Within HSE06 (partly with r2SCAN force constants) + T-matrix and Boltzmann transport, a substitutional C impurity at the O site (CO) in beta-gallium oxide in C2/m (threefold-coordinated O site (two tetrahedral Ga neighbors), +4 charge state, C relaxed off-site, resembling an interstitial-vacancy pair, free-carrier scattering neglected, defect concentration 1×10²⁰ cm⁻³, directionally averaged) (remark: the same calculation in r2SCAN missed its lab check on dopants that give free carriers; the defect's scattering is probably a little low; rough, as an atom is too loosely held to be harmonic) is found to have a lattice thermal conductivity at 300 K with a boundary scattering length of 20 nm of 3.85 W/m-K, a lattice thermal conductivity at 300 K with a boundary scattering length of 100 nm of 5.11 W/m-K and a lattice thermal conductivity at 300 K with a boundary scattering length of 1000 nm of 6.47 W/m-K.